Computed values

Q: What does HSE06 hybrid DFT give for tetragonal beryllium hydride (space group I-42d) (temperature: 300)?
A: The lattice thermal conductivity along the c axis at 300 K (BTE, HSE06) is 15.01 W m⁻¹ K⁻¹.